an extra Ti atom in amorphous HfAl2O5, charge +3, mean over cells' lowest sites; r2SCAN (remark: this method missed its lab check; a learned potential made the glass); distance between Ti and the closest atom: 1.92 Å